rock-salt MgO with 2 Be for Mg in 16 formula units, one quasi-random cell, (111) film clamped to the lattice of VN, space group P1, pseudocubic axes a ≤ b ≤ c, single domain at 0 K and fixed strain; DFT-PBEsol (remark: not checked against measurements; r2SCAN+rVV10 missed a lab check of how strain shifts anatase's soft mode; r2SCAN+rVV10 misses the rise in permittivity seen in real (Be,Mg)O films); out-of-plane induced polarization at 1 MV/cm (softer sense) 0.80 μC/cm²; energy density ∫E dP on charging to 1 MV/cm in the softer of the two out-of-plane directions 0.40 J/cm³
perovskite compound PbTiO3, (001) film at -1% biaxial strain, space group Cm, pseudocubic axes a ≤ b, single domain at 0 K and fixed strain; DFT-PBEsol (remark: the same calculation in r2SCAN+rVV10 missed its lab check; functionals give different space groups; the field probably drives it into or near another form; the cell is polar, so this may be a frozen ferroelectric's response; r2SCAN+rVV10 missed a lab check of how strain shifts anatase's soft mode); out-of-plane induced polarization at 1 MV/cm (softer sense) 23.54 μC/cm²; energy density ∫E dP on charging to 1 MV/cm in the softer of the two out-of-plane directions 14.09 J/cm³
Ge-doped rutile TiO2 (1 Ge replacing Ti in 8 formula units), commensurately strained (101) thin film on MoO2, film space group P1, ideal rutile frame, monodomain, mechanically clamped (constant strain), 0 K; DFT-PBEsol (remark: the same calculation in r2SCAN+rVV10 missed its lab check; the cell is polar, so this may be a frozen ferroelectric's response; r2SCAN+rVV10 missed a lab check of how strain shifts anatase's soft mode; undoped rutile TiO2 comes out much too soft); out-of-plane induced polarization at 1 MV/cm (softer sense) 8.24 μC/cm²; energy density ∫E dP on charging to 1 MV/cm in the softer of the two out-of-plane directions 4.10 J/cm³
rutile TiO2, (101) film at 0% biaxial strain, space group I212121, the ideal rutile cell's axes, single domain at 0 K and fixed strain; DFT-PBEsol (remark: the same calculation in r2SCAN+rVV10 missed its lab check; its symmetry isn't settled; r2SCAN+rVV10 missed a lab check of how strain shifts anatase's soft mode; undoped rutile TiO2 comes out much too soft); out-of-plane induced polarization at 1 MV/cm (softer sense) 32.40 μC/cm²; energy density ∫E dP on charging to 1 MV/cm in the softer of the two out-of-plane directions 10.67 J/cm³
rutile TiO2 with 2 La_Ti and 1 V_O per 8-f.u. cell, (101) film with in-plane lattice fixed to SnO2, most favorable arrangement found, P1 symmetry, in the ideal rutile frame, one domain, fixed-cell response at 0 K; DFT (LDA) (remark: the same calculation in r2SCAN+rVV10 missed its lab check; the rutile cell is probably only metastable; the rutile cell is partly reconstructed; for one orientation of the dopants; r2SCAN+rVV10 missed a lab check of how strain shifts anatase's soft mode; undoped rutile TiO2 comes out much too soft); out-of-plane induced polarization at 1 MV/cm (softer sense) 2.29 μC/cm²; energy density ∫E dP on charging to 1 MV/cm in the softer of the two out-of-plane directions 1.14 J/cm³
Ba-substituted perovskite SrTiO3 (3 Ba on Sr sites per 4 formula units), lowest arrangement found, (001) film at -1% biaxial strain, space group Pm, pseudocubic axes a ≤ b, single domain at 0 K and fixed strain; DFT-PBEsol (remark: the same calculation in r2SCAN+rVV10 missed its lab check; functionals give different space groups; for one orientation of the dopants; the cell is polar, so this may be a frozen ferroelectric's response; r2SCAN+rVV10 missed a lab check of how strain shifts anatase's soft mode; omits the quantum motion that keeps real SrTiO3 non-polar); out-of-plane induced polarization at 1 MV/cm (softer sense) 3.56 μC/cm²; energy density ∫E dP on charging to 1 MV/cm in the softer of the two out-of-plane directions 1.84 J/cm³
rutile polymorph of TiO2, (111) film clamped to the lattice of SnO2, space group Cc, the ideal rutile cell's axes a ≤ b, single domain at 0 K and fixed strain; r²SCAN+rVV10 with PBEsol's Born charges and ε∞ (remark: this method missed its lab check; the cell is polar, so this may be a frozen ferroelectric's response; r2SCAN+rVV10 missed a lab check of how strain shifts anatase's soft mode; undoped rutile TiO2 comes out much too soft); out-of-plane induced polarization at 1 MV/cm (softer sense) 13.34 μC/cm²; energy density ∫E dP on charging to 1 MV/cm in the softer of the two out-of-plane directions 7.04 J/cm³
rutile TiO2 with 2 La_Ti and 1 V_O per 8-f.u. cell, lowest-energy configuration sampled, (001) thin film at 0% biaxial epitaxial strain, space group P1, axes referred to ideal rutile with a ≤ b, monodomain at 0 K and constant strain; r²SCAN+rVV10 with PBEsol's Born charges and ε∞ (remark: this method missed its lab check; the rutile cell is partly reconstructed; r2SCAN+rVV10 missed a lab check of how strain shifts anatase's soft mode; undoped rutile TiO2 comes out much too soft); out-of-plane induced polarization at 1 MV/cm (softer sense) 2.13 μC/cm²; energy density ∫E dP on charging to 1 MV/cm in the softer of the two out-of-plane directions 1.07 J/cm³
perovskite compound SrTiO3, monodomain P1 phase in a (001) film, misfit strain u_m = 0%, pseudocubic axes a ≤ b, constant-strain conditions, T = 0 K; DFT (LDA) (remark: the same calculation in r2SCAN+rVV10 missed its lab check; functionals disagree on how polar it is; the cell is polar, so this may be a frozen ferroelectric's response; its symmetry isn't settled; r2SCAN+rVV10 missed a lab check of how strain shifts anatase's soft mode; omits the quantum motion that keeps real SrTiO3 non-polar); out-of-plane induced polarization at 1 MV/cm (softer sense) 22.53 μC/cm²; energy density ∫E dP on charging to 1 MV/cm in the softer of the two out-of-plane directions 7.96 J/cm³
anatase TiO2 with 1 Sn for Ti in 8 formula units, (101) film at -2% biaxial strain, space group Cm, the ideal anatase cell's axes, single domain at 0 K and fixed strain; DFT (LDA) (remark: the same calculation in r2SCAN+rVV10 missed its lab check; r2SCAN+rVV10 missed a lab check of how strain shifts anatase's soft mode); out-of-plane induced polarization at 1 MV/cm (softer sense) 4.61 μC/cm²; energy density ∫E dP on charging to 1 MV/cm in the softer of the two out-of-plane directions 2.29 J/cm³
rutile TiO2 with 2 Ga for Ti and 1 O vacancy in 8 formula units, lowest arrangement found, (110) film at +2% biaxial strain, space group P1, the ideal rutile cell's axes a ≤ b, single domain at 0 K and fixed strain; r²SCAN+rVV10 with PBEsol's Born charges and ε∞ (remark: this method missed its lab check; for one orientation of the dopants; the cell is polar, so this may be a frozen ferroelectric's response; r2SCAN+rVV10 missed a lab check of how strain shifts anatase's soft mode; undoped rutile TiO2 comes out much too soft); out-of-plane induced polarization at 1 MV/cm (softer sense) 4.69 μC/cm²; energy density ∫E dP on charging to 1 MV/cm in the softer of the two out-of-plane directions 2.35 J/cm³
rutile TiO2 with 2 Sc_Ti and 1 V_O per 8-f.u. cell, (110)-oriented film constrained to the MoO2 lattice, most stable arrangement tested, Cm phase, ideal rutile frame with a ≤ b, single-domain state at fixed strain and 0 K; DFT (LDA) (remark: the same calculation in r2SCAN+rVV10 missed its lab check; for one orientation of the dopants; r2SCAN+rVV10 missed a lab check of how strain shifts anatase's soft mode; undoped rutile TiO2 comes out much too soft); out-of-plane induced polarization at 1 MV/cm (softer sense) 0.86 μC/cm²; energy density ∫E dP on charging to 1 MV/cm in the softer of the two out-of-plane directions 0.43 J/cm³
rs-MgO (16-f.u. supercell, 4 Mg replaced with Be), one quasi-random cell, (111) film at -2% biaxial strain, space group P1, pseudocubic axes a ≤ b ≤ c, single domain at 0 K and fixed strain; DFT (LDA) (remark: not checked against measurements; for one orientation of the dopants; r2SCAN+rVV10 missed a lab check of how strain shifts anatase's soft mode; r2SCAN+rVV10 misses the rise in permittivity seen in real (Be,Mg)O films); out-of-plane induced polarization at 1 MV/cm (softer sense) 0.83 μC/cm²; energy density ∫E dP on charging to 1 MV/cm in the softer of the two out-of-plane directions 0.42 J/cm³
rutile TiO2 with 2 Al_Ti and 1 V_O per 16-f.u. cell, lowest arrangement found, (101) film strained 50% of the way to the lattice of MoO2, space group P1, the ideal rutile cell's axes, single domain at 0 K and fixed strain; DFT-PBEsol (remark: the same calculation in r2SCAN+rVV10 missed its lab check; the rutile cell can't hold a distortion that may lower it; for one orientation of the dopants; seems to include a switch that may be irreversible; the cell is polar, so this may be a frozen ferroelectric's response; r2SCAN+rVV10 missed a lab check of how strain shifts anatase's soft mode; undoped rutile TiO2 comes out much too soft); out-of-plane induced polarization at 1 MV/cm (softer sense) 33.66 μC/cm²; energy density ∫E dP on charging to 1 MV/cm in the softer of the two out-of-plane directions 5.00 J/cm³
Hf-substituted perovskite SrTiO3 (1 Hf on Ti sites per 4 formula units), monodomain P4 phase in a (001) film, misfit strain u_m = -2%, pseudocubic axes a ≤ b, constant-strain conditions, T = 0 K; DFT (LDA) (remark: the same calculation in r2SCAN+rVV10 missed its lab check; for one orientation of the dopants; the cell is polar, so this may be a frozen ferroelectric's response; r2SCAN+rVV10 missed a lab check of how strain shifts anatase's soft mode; omits the quantum motion that keeps real SrTiO3 non-polar); out-of-plane induced polarization at 1 MV/cm (softer sense) 3.99 μC/cm²; energy density ∫E dP on charging to 1 MV/cm in the softer of the two out-of-plane directions 2.06 J/cm³
perovskite compound GdScO3, (001) film at +3% biaxial strain, space group Cc, pseudocubic axes a ≤ b, single domain at 0 K and fixed strain; r²SCAN+rVV10 with PBEsol's Born charges and ε∞ (remark: not checked against measurements; r2SCAN+rVV10 missed a lab check of how strain shifts anatase's soft mode); out-of-plane induced polarization at 1 MV/cm (softer sense) 1.52 μC/cm²; energy density ∫E dP on charging to 1 MV/cm in the softer of the two out-of-plane directions 0.79 J/cm³